Calculated properties

1. BAl4N2P3 (I-4m2): MACE-MPA-0 (machine-learned potential) heat of formation -0.69 eV per atom
2. Hf2Co (I4/mcm, #140): DFT-HSE06 calculated bandgap energy 0.00 eV; vs measured: Hf2Co (E9_3, Fd-3m): band gap 0 eV (a metal, no gap)
3. CaInSb (P63/mmc), at 2 GPa: OFR2 electronic density of states near the Fermi level (within about 0.2 eV) 0.464 states/eV per atom
4. CoCuO4 (Cmmm, #65), in the IrCuO4 lattice: PBEsol+SOC electronic density of states near the Fermi level (within about 0.2 eV) 0.782 states/eV per atom, largest local magnetic moment (spin contribution) 0.990 Bohr magnetons, largest magnitude of the atomic orbital moment μ_L 0.038 Bohr magnetons